r2SCAN run on NiRh4Zn5 (space group P4/mmm) finished: shear modulus = 81.8 GPa, Young's modulus = 215 GPa, Poisson ratio = 0.31, density = 10.2 g/cm³, hydrostatic bulk modulus = 191 GPa, universal anisotropy index = 0.83
r²SCAN+rVV10 run on nickel palladium sulfide (NiPdS₄) (space group C2/c) finished: states at the Fermi level per eV per atom of its element (Ni 3d) = 0.17, states at the Fermi level per eV per atom of its element (Pd 4d) = 0.023, states at the Fermi level per eV per atom of its element (S 3p) = 0.044
r2SCAN run on Ni₃Ga₄ intermetallic (space group Ia3̄d) finished: colour CIELAB (L*) = 73, colour CIELAB (a*) = 3, colour CIELAB (b*) = 2, colour CIELAB (C*) = 4
r²SCAN+rVV10 run on sodium strontium indium chloride (NaSr₂InCl₈) (space group P2/m) finished: mean electron effective mass = 1.00 electron masses